Computed values

When N on C's site next to N on C's site in C (Fd-3m) (charge 0, D3d symmetry) is calculated with RPBE at r²SCAN's lattice, the mean N–C bond length over 3 bonds for the other of the two N atoms in the defect is 1.447 Å and the average distance between one of the two defect N atoms and 3 neighboring C atoms is 1.446 Å.
When the complex formed by selenium at a substitutional site and tin at a substitutional site in Si (total spin moment of 1 μB in the +1 charge state and 0 μB in the 0 charge state) is calculated with HISS (remark: such values missed their lab check), the Franck–Condon shift d_FC in charge state +1, from the geometry of charge state 0 is 0.02 eV, the Huang-Rhys parameter for charge state +1, from the relaxed geometry of charge state 0 is 0.52, the effective phonon energy ħΩ in charge state +1, along the +1/0 configuration coordinate is 34 meV, the Franck–Condon shift d_FC in charge state 0, from the geometry of charge state +1 is 0.02 eV, the Huang-Rhys parameter for charge state 0, from the relaxed geometry of charge state +1 is 0.50 and the effective phonon energy ħΩ in charge state 0, along the +1/0 configuration coordinate is 33 meV.
We ran r²SCAN-D4/SMD//B3LYP-D4 on the aqueous cleavage of the Ge-Ge bond of GeH2(GeH3)-GeH3 (a cluster model of germanium) by F⁻ (6 further explicit waters, etchant at 1 mol/L, direct path with no adduct) (remark: this method missed its lab check; the change with temperature is unreliable; ωB97M-V's barriers for Ge and SiGe are far above those from measured etch rates) and found that its log10 of the Eyring rate constant per bond (s⁻¹) at 80 °C and 1 M etchant is -9.3.
When strontium incorporated on the gallium sublattice in GaAl3P4 (No. 215) (ordered compound, μ_i set to the pure elements) is calculated with r²SCAN with HSE06 band edges (remark: not converged with the cell's size; not checked against measurements), the formation energy with the Fermi level at midgap is 1.32 eV and the most stable charge state with the Fermi level at midgap is -1 e.
When the complex formed by a native nitrogen interstitial and a native nitrogen interstitial in AlN (charge -1, spin 1/2, about C1 symmetry, nucleus: N with 2 N at 1.33 to 1.43 Å and 2 Al at 1.80 to 2.04 Å, part of the defect, 1.33 Å from the atom with the most spin) is calculated with HSE, the a_iso(¹⁴N) is 5.97 MHz, the nitrogen-14 anisotropic hyperfine parameter (A∥ − a)/2 is 12.5 MHz, the e²Qq/h (¹⁴N) is 4.16 MHz, the asymmetry parameter η is 0.65, the Voronoi spin population of the atom is 0.211 electrons and the spin-up minus spin-down s occupation in the atom's PAW sphere is 0.005 electrons.
We ran B2GP-PLYP-D3(BJ)//ωB97X-D3(BJ) on the gas-phase ion-pair formation e⁻ + MgCp(CF3) → Mg(CF3)⁺ + Cp⁻ + e⁻ (remark: not checked against measurements) and found that its thermochemical threshold E_th(0 K) is 9.37 eV.
When sodium incorporated on the carbon sublattice in 3C-SiC (No. 216) (1×10²⁰ defects per cm³ in the +2 charge state, 1 unpaired spin each, Na displaced from the lattice site, without phonon-carrier scattering) is calculated with HSE06 (partly with r²SCAN force constants) + T-matrix and Boltzmann transport (remark: the same calculation in r2SCAN missed its lab check on dopants that give free carriers; the defect's scattering is probably a little low; leaves out scattering by the defect's spin or reorientation; from a small supercell, whose images affect the defect strongly; rough, as an atom is too loosely held to be harmonic), the κ_L (300 K, boundary MFP 20 nm) is 27.9 W/(m K), the κ_L (300 K, boundary MFP 100 nm) is 56.6 W/(m K) and the κ_L (300 K, boundary MFP 1000 nm) is 90.2 W/(m K).
When an O atom (bonded to 3 In and 1 Zn; 3.16 Å from the defect) at interstitial H (charge +1; as a hydroxyl; nearest metals In at 2.5 Å, In at 2.6 Å, In at 2.7 Å, In at 2.8 Å and In at 3.2 Å) in amorphous In-Zn-O with In:Zn = 5:1 is calculated with LAK on r²SCAN geometries (remark: such values missed their lab check; a learned potential made the glass), the C_Q (e²qQ/h) of ¹⁷O is -2.06 MHz.
When substitutional Si on Ta sites at the (10-12) twin boundary of WC-type TaN (area per solute atom of 0.69 nm²) is calculated with GGA-PBEsol (remark: not checked against measurements), the E_seg at the most stable segregation site, relative to a substitutional site in bulk TaN (negative if bound) is -1.39 eV.
When NH3-promoted Si–N hydrolysis of the silicon nitride model cluster Si(NH2)(OH)2-NH2 in water (explicit solvation by 3 further H2O, 1 mol dm⁻³ etchant, by an associative mechanism) is calculated with DLPNO-CCSD(T)/CBS//B3LYP-D4 plus ωB97M-V/SMD solvation (remark: this method missed its lab check; the change with temperature is unreliable; ωB97M-V's Si-N barriers are far below those from measured etch rates), the log10 of the Eyring rate constant per bond (s⁻¹) at 80 °C and 1 M etchant is 2.8.
We ran LAK on r²SCAN geometries on an O atom (bonded to 3 Ga; 3.34 Å from the defect) at an O vacancy with one H 4.1 Å away (charge -1; as H on metal; the missing O was bonded to 2 Ga and 1 Zn; the metals nearest to the vacant site are Zn at 1.3 Å, Ga at 1.4 Å, Ga at 2.5 Å, Ga at 3.3 Å and Ga at 3.7 Å) in amorphous Ga-Zn-O with Ga:Zn = 2:1 (remark: such values missed their lab check; a learned potential made the glass; metals trap two of the electrons; includes a lasting rearrangement of the glass) and found that its C_Q (e²qQ/h) of ¹⁷O is 5.45 MHz.
We ran PBE0-D3(BJ) on r²SCAN+rVV10 geometries on the reaction Ge-S + NH3 → Ge-NH2 + H-S of one molecule with one Ge-S bond in amorphous-phase GeS2 (for one representative 2.21 Å Ge–S bond, attacked Ge coordinated by 4 S, leaving S by 2 Ge, Ge–S–Ge angle 99°) (remark: barely checked against measurements; a learned potential made the glass; probably about 0.2 eV too low, to judge by coupled cluster on molecules) and found that its TS energy (relative to the isolated molecule and bare glass) is 1.15 eV and its reaction barrier measured from the molecule's most stable state beside the bond is 1.78 eV.
We ran r²SCAN ΔSCF on r²SCAN+rVV10 geometries on a Cl atom (bonded to Si) of intact adsorbed SiMe2Cl2 on clean Ir(111) (surface concentration Γ = 0.98 nm⁻²) (remark: its lab check passed, but had no case like this; at best metastable, as a reacted form is lower; the hole is probably overscreened in this small cell; a charge-transfer final state, so the main line may lie higher) and found that its Cl 2p3/2 core-level binding energy relative to E_F (calibrated against one experimental peak) is 199.86 eV.
When a primary F recoil in AlF3 (α-AlF3, recoil atom with 2 Al neighbours, 176 atoms, 0 K, launched along [-0.58 -0.37 0.94 1] at 82° to the nearest bonded neighbour, passing 0.9 Å from the F atom 2.8 Å along the track, one 18.8 eV trajectory) is calculated with HSE06 on r²SCAN geometries (remark: not checked against measurements), the maximum potential energy along the trajectory relative to the perfect crystal is 13.08 eV.
We ran r²SCAN on vacancy-mediated migration of silicon in MoP (No. 187) (replacing phosphorus, with a phosphorus-site vacancy as its partner) (remark: not checked against measurements) and found that its solute–vacancy binding energy (positive = attractive) is -0.02 eV.
We ran HSE on carbon incorporated on the oxygen sublattice in zircon-type HfSiO4 (remark: the host's gap may be too narrow) and found that its (+/0) thermodynamic transition level above the valence band edge is 2.90 eV and its (+/0) thermodynamic transition level below the conduction band edge is 4.35 eV.
We ran HSE06 on r²SCAN geometries on a Ga atom (neighbours O at 1.86, 1.89, 1.89 and 1.93 Å; H at 1.82 Å; nearest metal Zn at 2.87 Å; 1.82 Å from the defect) at an O vacancy with two H 3.6 and 3.9 Å away (charge +2; as one H on metal and a hydroxyl; the missing O was bonded to 1 In and 3 Zn; the metals nearest to the vacant site are Zn at 1.7 Å, Zn at 2.2 Å, Zn at 2.2 Å, In at 2.5 Å and Zn at 3.0 Å) in a-InGaZnO (In:Ga:Zn = 2:1:3) (remark: such values missed their lab check; a learned potential made the glass) and found that its C_Q(⁷¹Ga) is -10.1 MHz and its electric field gradient asymmetry parameter is 0.53.
We ran optB88-vdW//rev-vdW-DF2 on the reaction Ru(C2H5)Cp(CO)2* → Ru(CH3CH)Cp(CO)2* + H* on Ru(10-15) precovered with 1.8 (Cp) per nm² (slab cell with a surface area of 1.69 nm²) (remark: the same calculation in rev-vdW-DF2 missed its lab check on clean surfaces' barriers; the barrier may be far too high, as the path may not begin at the reactant's lowest pose; it binds differently on the clean surface) and found that its coverage-induced shift of the transition-state energy from its clean-surface value, both relative to the gas phase is -0.04 eV.
When the reaction Cu(hfac)(vtms)* → Cu(vtms)* + hfac* on Al/Cu-terminated η2-CuAl(001) (axes b < c < a) (hfac: hexafluoroacetylacetonate, vtms: vinyltrimethylsilane, SiC5H12) is calculated with harmonic transition-state theory on rev-vdW-DF2 (remark: this method missed its lab check on barriers; it probably has a faster way to split), the log10 of the forward rate coefficient in s⁻¹ at 200 °C is 9.3, the log10 of the forward rate coefficient in s⁻¹ at 300 °C is 9.9, the log10 of the forward rate coefficient in s⁻¹ at 400 °C is 10.3, the log10 of the reverse rate coefficient in s⁻¹ per surface site at 300 °C, for unit coverages of the reacting species is 6.5 and the base-10 logarithm of the reactive sticking coefficient at 300 °C is 0.0.
When a missing As atom with added O near the Al2O3-on-As-terminated-GaAs(001) interface (at a depth of 0.7 Å in GaAs, measured from interface 1 between its upper As-terminated (001) face and Al2O3) is calculated with HSE (remark: one site in one model; a metastable level; this method missed its lab check), the Fermi level position above the GaAs VBM where the stable charge state changes between 0 and -1 is 0.29 eV.
When F on O's site in amorphous Ga-Zn oxide (Ga:Zn = 1:5) (at an O site originally bonded to Ga at 1.87 Å, Zn at 2.02 Å, Zn at 2.03 Å, Zn at 2.12 Å, Fermi level at the conduction band minimum, against ½F2 and ½O2) is calculated with r²SCAN (remark: a learned potential made the glass; not checked against measurements; one site in one model; includes a lasting rearrangement of the glass), the charged-state formation energy (q = +1) is -1.25 eV.
When the recoil ejection of Hf from the surface of chlorine-modified monoclinic HfO2(-111) (formerly bare, O substituted by 2 Cl, 3.1 per nm²) (out-of-plane outward kick to Hf, surface bonds 5 Hf-O and 1 Hf-Cl, 2.63 Å below the highest atom, 1.31 nm² cell, T 0 K) is calculated with PBEsol on r²SCAN geometries (remark: not checked against measurements), the single-point removal energy of neutral Hf with no geometry optimization is 23.80 eV.
When an O atom (bonded to 3 Ga; 2.72 Å from the defect) at interstitial H (charge +1; as a hydroxyl; nearest metals Ga at 2.3 Å, Ga at 2.4 Å, Ga at 2.7 Å, Ga at 2.9 Å and Ga at 3.1 Å) in amorphous Ga-Zn-O with Ga:Zn = 5:1 is calculated with r²SCAN (remark: such values missed their lab check; a learned potential made the glass), the C_Q (e²qQ/h) of ¹⁷O is 4.67 MHz and the electric field gradient asymmetry parameter is 0.58.
We ran HSE on interstitial boron in tungstenite (WS2) (No. 194) (remark: a lower state may be missing; a charge may not be stable; a further charge may be stable; this method missed its lab check) and found that its lowest thermodynamically stable charge state is -1 e.